DFT results

When the (101) surface of AgSn4 (P4/nbm) (8.8 Å film) is calculated with r2SCAN, the theoretical band gap Eg is 0.00 eV.
When Nb₂CP MAX phase(112̄0) (4.9 Å thick layer) is calculated with r2SCAN, the theoretical band gap Eg is 0.00 eV.
When SnTe₂ (tin ditelluride) (Pa3̄, no. 205) is calculated with LDA, the theoretical band gap Eg is 0.00 eV.
When GdCu (Pm-3m) is calculated with PBEsol+SOC, the theoretical band gap Eg is 0.00 eV.